Computed values

gaseous BMe2(tBu), name: (tert-butyl)dimethylborane
functional: ωB97M-V without VV10//ωB97X-D3(BJ)
remark: not checked against measurements
isotropic static electronic polarizability: 13.4 Å3

gaseous PtCl2(cod), name: dichloro(1,5-cyclooctadiene)platinum
functional: ωB97M-V without VV10//ωB97X-D3(BJ)
remark: not checked against measurements
isotropic static electronic polarizability: 22.8 Å3

gaseous TaO(OH)(OtBu)2, name: bis(tert-butoxo)(hydroxo)oxotantalum
functional: ωB97M-V without VV10//ωB97X-D3(BJ)
remark: not checked against measurements
isotropic static electronic polarizability: 22.7 Å3

gaseous MnCp(CO)(PF3), name: carbonyl(cyclopentadienyl)(trifluorophosphine)manganese
functional: ωB97M-V without VV10//ωB97X-D3(BJ)
remark: not checked against measurements; a ground state's spin is unsure
isotropic static electronic polarizability: 18.2 Å3